1. BaSrGa4O8 in F-43m: DFT (LDA) (remark: doubtful: it includes the strain energy of another functional's geometry) mixing energy relative to SrGa₂O₄ and BaGa₂O₄ in the Fd-3m structure 6.786 meV atom⁻¹